Simulation summary

| formula | system | functional | remark | result |
|---|---|---|---|---|
| amorphous InGaZnO_x (In/Ga/Zn molar ratio 1/3/2) | O atom (bonded to 2 Ga and 2 Zn; 2.97 Å from the defect) at an O vacancy holding one H (charge +1; as H on metal; the missing O was bonded to 1 In, 1 Ga and 2 Zn; nearest metals Ga at 1.8 Å, Zn at 1.9 Å, In at 2.4 Å, Zn at 2.6 Å and Ga at 3.6 Å) | HSE06 on r2SCAN geometries | such values missed their lab check; a learned potential made the glass | nuclear quadrupole coupling constant C_Q of ¹⁷O -2.73 MHz |
| IF⁺ + F + 2e⁻ channel in electron ionization of gaseous IF₂ | - | B2GP-PLYP-D3(BJ)//ωB97X-D3(BJ) | not checked against measurements | thermochemical threshold Eth(0 K) 12.43 eV |
| aqueous equilibrium C10H13N2O8³⁻ ⇌ C10H12N2O8⁴⁻ + H⁺ | ligand, in any protonation state: ethylenediaminetetraacetate | PBE0-D3(BJ)/SMD//B3LYP-D4 with no outer waters and a literature proton hydration energy | the same calculation in ωB97M-V/SMD missed its lab check; the method's mean absolute error on like measurements is 3.8 log units | acid dissociation constant (pKa) at 25 °C 17.5 |
| interstitial H near the Si(001)/Si₃N₄ interface | 1.6 Å into the Si from interface 2, bonded to 2 Si at charge +1, bonded to 1 Si at charge -1 | TASK | one site in one model; shallow levels aren't counted | energetically favored charge state with EF at the VBM of silicon 1 e; stable charge state with the Fermi level at the conduction band minimum of Si -1 e |
| an interstitial N2 molecule in amorphous Ga-Zn oxide (Ga:Zn = 1:5) | at a site beside a void where it rests at charge 0 as an N2 molecule, with N bonded to Zn at 2.44 Å, and N bonded to no metal, Fermi level at the conduction band minimum, against N2 gas | HISS | a learned potential made the glass; not checked against measurements; without dispersion; one site in one model | energy required to form the defect in charge state 0 0.99 eV |
| interstitial C inside the layer in free-standing monolayer 2H-MoSe2 | - | HSE06 | the defect holds the carrier little better than the perfect sheet does; the same atoms are lower as another defect; such values missed their lab check | trap level Et − Ev (0/−1) 2.18 eV; trap depth Ec − Et (0/−1) -0.21 eV; vacuum-referenced (0/-1) charge transition level -3.54 eV |
| gas-phase ion-pair formation e⁻ + ZnMe(OtBu) → Zn(OtBu)⁺ + CH3⁻ + e⁻ | - | B2GP-PLYP-D3(BJ)//ωB97X-D3(BJ) | not checked against measurements | thermochemical threshold Eth(0 K) 11.19 eV |
| O at the asymmetric 31° grain boundary (-5 -3 4)/(-3 2 1) in θ-CuAl2 | lowest arrangement found, 1.81 solute atoms per nm² | LAK + Landauer transport | the same calculation in r2SCAN missed its lab check on pure metals' clean boundaries | ΔγGB (specific resistance change from the clean GB) 0.127 fΩ m²; ASR (area-specific resistance) 1.16 fΩ m²; electron reflection coefficient R (mean), (5̄ 3̄ 4) side incidence 52.6 %; electron reflection coefficient R (mean), (3̄ 2 1) side incidence 51.2 %; areal Landauer conductance 0.4470 ×10¹⁵ S/m² |
| amorphous Al2O3 with 7.2 OH per nm² | surface Al atom (bonded to 2 O, and to 2 F of the adsorbate; 0.5 Å below the adsorbate-free surface's top heavy atom) beside reacted F2 (split into 2 × F (on Al)), coverage 0.90 per nm² | HSE06 ΔSCF on r2SCAN+rVV10 geometries | its lab check passed, but had no case like this; one small patch, and a learned potential made the glass; the surface is metastable, as it has a lower form; its calibration, in a metal, may not carry over; other products may be lower | BE(Al 2p3/2) relative to E_vac of the surface prior to adsorption (single-line experimental calibration) 80.12 eV |
| ligand redistribution GeCl₄(g) + SiH(CH₃)₃(g) → GeHCl₃(g) + SiCl(CH₃)₃(g) | - | PBE0-D3(BJ)//ωB97X-D3(BJ) | not checked against measurements | Δ‡H at 298 K (singlet PES, referenced to separated reactants) 129.8 kJ mol⁻¹ |
| c-[C(C(C)(CH₃))CHCHC(CO)CHCH]* → c-[C(C(C)(CH₂))CHCHC(CO)CHCH]* + H* on Ru(101̄1) | - | optB88-vdW//rev-vdW-DF2 | not checked against measurements | reaction energy with each species adsorbed separately -0.16 eV |
| gas-phase reaction Sc(OiPr)3 + NH3 → Sc(NH2)(OiPr)2 + iPrOH | - | ωB97M-V//PBE0-D3(BJ) | not checked against measurements; the saddle lies below the separated products; the reactants first form a complex; the barrier from the reactants' complex may be much higher | one-step barrier height in enthalpy at 298 K with respect to the free reactants -30.5 kJ mol⁻¹; one-step Gibbs activation energy at 298 K and 1 bar with respect to the free reactants 25 kJ mol⁻¹; one-step Gibbs activation energy at 500 K and 1 bar with respect to the free reactants 63 kJ mol⁻¹; one-step Gibbs activation energy at 700 K and 1 bar with respect to the free reactants 101 kJ mol⁻¹ |
| a-InGaZnO₄ (cooling rate 3 K/ps) | O atom (neighbours Ga at 1.82 Å (which has 4 O), Ga at 1.88 Å (4 O), In at 2.22 Å (6 O); 1.54 Å from the defect) at an O vacancy holding one H (charge +1; as H on metal; the missing O was bonded to 2 Ga and 1 Zn; nearest metals Ga at 1.8 Å, Ga at 2.0 Å, Zn at 2.7 Å, Zn at 2.9 Å and Zn at 3.2 Å) | r²SCAN | such values missed their lab check; a learned potential made the glass | nuclear quadrupole coupling constant C_Q of ¹⁷O 3.56 MHz; asymmetry parameter η of the electric field gradient tensor 0.44 |
| wurtzite AlN with Mg on 16.7% of the cation sites and Ti on 16.7% of the cation sites | (0001) film at +2% biaxial strain, one quasi-random Al32Mg8Ti8N48 cell | LDA | not checked against measurements | lattice constant a 3.232 Å; unit-cell edge c 4.838 Å |
| SiH₃OC(CH₃)(CHC(CH₃)(O)) adsorbate on the Co/Si-terminated (110) surface of CoSi₂ | - | RPBE//rev-vdW-DF2 | the same calculation in rev-vdW-DF2 missed its lab check; a lower, chelated state may have been missed; some starts fell apart, so it may be short-lived | adsorption energy, with more negative values meaning stronger binding -0.19 eV; formation energy relative to CH₄(g), H₂O(g), SiH₄(g) and H₂(g) 6.01 eV |
| sinoite (disilicon dinitride oxide) | F substituting for O | r²SCAN | - | Q_Bader(F), q = +1 -0.93 e; Q_Bader(F), q = -1 -0.89 e |
| ScF₃(100), fivefold site | ligand transfer F* + AlCl(CH3)2 → Cl* + AlF(CH3)2, which hands Cl to a top Sc atom (originally bonded to 5 F), simulation cell with a 1.62 nm² cross-section parallel to the surface | RPBE//r2SCAN+rVV10 | r2SCAN+rVV10 missed its lab check on barriers; a lower path may exist; no saddle was found | reaction barrier with respect to the adsorbed reactant 1.01 eV |
| antipolar orthorhombic HfO₂ (space group Pbca) in which tantalum substitutes for 12.5% of the cations and nitrogen for 6.25% of the anions | unstressed, disorder represented by a single Hf₂₈Ta₄O₆₀N₄ quasirandom cell | r²SCAN | not checked against measurements | shortest edge length of the pseudo-cubic unit cell 4.989 Å; intermediate pseudocubic lattice parameter 5.056 Å; maximum pseudocubic lattice parameter 5.215 Å |
| a-Si₃N₄ with an areal density of 4.3 per nm² for NH₂ and 4.3 per nm² for NH | reaction [C11H19O2]* + HfCl4 → Cl* + [C11H19O2]HfCl3 at a full inhibitor layer of 2,2,6,6-tetramethyl-3,5-heptanedione (enol) (bound by Hthd + NH2* → C11H19O2* + NH3; 1.7 per nm²), cell footprint 1.16 nm² | HSE06-D3(BJ)//r2SCAN+rVV10 | not checked against measurements; from a constrained structure, not a true saddle; its edge-sharing tetrahedra may be unusually reactive; one patch of a glass that a learned potential made; the slab has a lower form | ETS − E(separated reactants) 2.75 eV; energy barrier with respect to the adsorbed state 3.24 eV |
| gas-phase reaction PtCl2(CO)2 → PtCl(CO)2 + Cl | - | a collision-limit estimate on PBE0-D3(BJ) with Lindemann falloff | not checked against measurements | common logarithm of an upper bound to k in s⁻¹ at 300 °C, N₂ bath gas at 100 Pa -11.6 |
| rocksalt-structured ZnO with substitutional Mg at a cation fraction of 25% | unstressed, disorder represented by a single Zn₃₆Mg₁₂O₄₈ quasirandom cell | r2SCAN+rVV10 | not checked against measurements | lattice constant a 4.240 Å |
| solid In(C9H19N)(C3HF6O)3 (C9H19N has SMILES CC1(C)CCCC(C)(C)N1, C3HF6O has SMILES [O-]C(C(F)(F)F)C(F)(F)F) | molecular crystal, sp. gr. P21/c, Z(primitive) = 4 | r2SCAN+rVV10//rev-vdW-DF2 | the same calculation in rev-vdW-DF2 missed its lab check on differences between like compounds; melting and decomposition are ignored; a very soft mode may overstate the entropy and pressure | log10 of the vapor pressure in Pa at 25 °C -7.9; log10 of the vapor pressure in Pa at 75 °C -4.0; log10 of the vapor pressure in Pa at 125 °C -1.0; log10 of the vapor pressure in Pa at 175 °C 1.3; sublimation temperature T_sub at a vapour pressure of 1 mmHg 471 K |
| the aqueous cleavage of the Si-C bond of Si(CH2SiH3)(OH)2-CH2SiH3 (a cluster model of SiC or SiCO) by F⁻ | 3 further explicit waters, etchant at 1 mol/L, associative path | PBE0-D3(BJ)/SMD//B3LYP-D4 | this method missed its lab check; the change with temperature is unreliable | log10 of the reaction rate per bond in 1/s from the Eyring equation at 80 °C with 1 M etchant -10.0 |
| A-type lanthana | Co substituting for La, ground-state structure at each charge state q | r²SCAN | not checked against measurements | relaxation volume (charge state -2, electron reservoir at the VBM) 3.6 Å³; relaxation volume for q = -2, EF at the CBM 3.0 Å³ |